Simulation summary

Nb$_{2}$Cr$_{2}$C$_{3}$ (space group C2/m) by PBEsol -> rigidity modulus 164 GPa, elastic modulus 406 GPa
Nd$_{4}$AlSe$_{3}$ (space group I4/mmm) by r2SCAN+rVV10 -> rigidity modulus 41 GPa, elastic modulus 103 GPa
Sn$_{5}$Te$_{6}$ (space group R-3m) by r2SCAN -> rigidity modulus 10 GPa, elastic modulus 28 GPa
MgAl2S4 (space group Fd-3m) by r2SCAN -> rigidity modulus 40 GPa, elastic modulus 103 GPa
Ba$_{2}$MgTe$_{3}$ (space group Pnma) by r2SCAN+rVV10 -> rigidity modulus 18 GPa, elastic modulus 46 GPa
B2 RuGa (space group Pm-3m) by r2SCAN+rVV10 -> rigidity modulus 107 GPa, elastic modulus 280 GPa
V$_{2}$GeN (space group P6$_{3}$/mmc) by r2SCAN -> rigidity modulus 84 GPa, elastic modulus 215 GPa
cooperite (platinous sulfide) by r2SCAN -> rigidity modulus 36 GPa, elastic modulus 99 GPa
Ba$_{2}$S$_{3}$ (space group I4$_{1}$md) by r2SCAN+rVV10 -> rigidity modulus 18 GPa, elastic modulus 46 GPa
LiCa2NiN2 (space group Pmmm) by r2SCAN -> rigidity modulus 46 GPa, elastic modulus 118 GPa
HfIr3 (space group Pm-3m) by r2SCAN -> rigidity modulus 167 GPa, elastic modulus 423 GPa
Cs$_{2}$Gd$_{2}$Sb$_{2}$Se$_{9}$ (space group C2/m) by r2SCAN+rVV10 -> rigidity modulus 13 GPa, elastic modulus 34 GPa
MgHg$_{2}$CdTe$_{4}$ (space group I-4) by r2SCAN+rVV10 -> rigidity modulus 13 GPa, elastic modulus 36 GPa
La$_{3}$Ge$_{2}$Si$_{2}$ (space group Immm) by r2SCAN -> rigidity modulus 47 GPa, elastic modulus 117 GPa
Zr$_{8}$C$_{4}$N$_{3}$ (space group C2/m) by r2SCAN -> rigidity modulus 153 GPa, elastic modulus 373 GPa
CrIr$_{5}$ (space group Cmmm) by r2SCAN -> rigidity modulus 221 GPa, elastic modulus 541 GPa